Calculated properties

Q: What does PBEsol give for a coherent, periodic (111) multilayer of perovskite-phase SrTiO₃ and LaScO₃ (alternating layers 3 and 1 cation planes thick, mechanically free) (remark: not checked against measurements)?
A: The total energy relative to the perovskite end members (0.75 SrTiO₃ + 0.25 LaScO₃) is 22.8 meV per formula unit.